DFT results

PBE+U gives Ti2ZnNiO6 in R3 a magnetic moment of 0.20 μB per atom.

DFT (r2SCAN) predicts that orthorhombic barium titanate (remark: doubtful: it includes the strain energy of another functional's geometry) has an energy relative to the P4mm structure of -0.39 meV/atom.

PET-OMat-S (machine-learned potential) gives AlGa2As3 in Imm2 ((001)-plane biaxial strain: +4.5%, cell clamped out of plane) (remark: without LO-TO splitting) a highest zone-center phonon of 309 cm⁻¹.

DFT (PBEsol) gives Li10LaBa in Pmmm (keeping the BaLaAg10 lattice) a density of states within about 0.4 eV of the Fermi level of 0.845 states/eV per atom.